derived from diffusion Monte Carlo on cohesion (with LDA's fixed nodes) and from the RPA on formation and cohesion (on r2SCAN's orbitals) run on BaSr5O6 [C2/m, No. 12] finished: RPA underbinding in the cohesive energy = 0.20 eV/atom
derived from diffusion Monte Carlo on cohesion (with LDA's fixed nodes) and from the RPA on formation and cohesion (on r2SCAN's orbitals) run on Sb(BF4)F4 [Cmcm, No. 63] finished: RPA underbinding in the cohesive energy = 0.29 eV/atom
derived from diffusion Monte Carlo on cohesion (with LDA's fixed nodes) and from the RPA on formation and cohesion (on r2SCAN's orbitals) run on SrC2 [Pa-3] finished: RPA underbinding in the cohesive energy = 0.30 eV/atom
derived from diffusion Monte Carlo on cohesion (with LDA's fixed nodes) and from the RPA on formation and cohesion (on r2SCAN's orbitals) run on dry ice (CO2) finished: RPA underbinding in the cohesive energy = 0.35 eV/atom
derived from diffusion Monte Carlo on cohesion (with LDA's fixed nodes) and from the RPA on formation and cohesion (on r2SCAN's orbitals) run on LiAl(CO3)2 [R-3] finished: RPA underbinding in the cohesive energy = 0.32 eV/atom
derived from diffusion Monte Carlo on cohesion (with LDA's fixed nodes) and from the RPA on formation and cohesion (on r2SCAN's orbitals) run on cristobalite-type BPO4 [I-4] finished: RPA underbinding in the cohesive energy = 0.35 eV/atom